DFT results

## m-hafnium(IV) oxide, C substitutional on O neighboring H in an interstitial position, on the O site with 3 Hf neighbours at a mean 2.08 Å, net spin 0 μB at charge +3 and 1 μB at charge +2, in a metastable form at charge +3
HISS results
remark: it has rearranged away from the named sites; one charge is never the lowest (negative U); from an extrapolated curve; such values missed their lab check
reorganisation energy λ for q = +2, starting at the q = +3 equilibrium geometry: 4.34 eV

## β-trisilicon tetranitride, Pd substitutional on Si, net spin 1 μB at charge +1 and 2 μB at charge 0
r²SCAN results
remark: the spin is unsure; from an extrapolated curve; such values missed their lab check
reorganisation energy λ for q = +1, starting at the q = 0 equilibrium geometry: 0.46 eV
Huang–Rhys factor for lattice relaxation after the charge-state change 0 → +1, evaluated in charge state +1: 11